Compound & Symmetry & Theory & Remark & Result \\
\hline
PdNi4AlP & P4/mmm & SevenNet-0 (machine-learned potential) & - & bulk elastic modulus 182 GPa \\
cubic InPd2Zr & Fm-3m & r²SCAN & - & density of states within about 0.2 eV of the Fermi energy 0.637 states/eV per atom; average vF 4.358 10⁵ m/s \\
monoclinic AlBr4HgSnTl & Cm & SCAN+rVV10 & doubtful: it includes the strain energy of another functional's geometry & formation enthalpy -0.71 eV per atom \\
trigonal Bi2Sb2TiZr3 & P3m1 & PET-OMat-S (machine-learned potential) & - & atomic volume 25.3 A^3/atom \\